DFT results

compound & space group & theory & remark & highest-frequency Γ mode without LO–TO splitting [1/cm] \\
\hline
As2Mg2PSbSi2 & C2 & r2SCAN & without LO-TO splitting & 450 \\
Sr4SnSe5 & R-3m & PET-MAD-S 1.6 (machine-learned potential) & without LO-TO splitting & 202 \\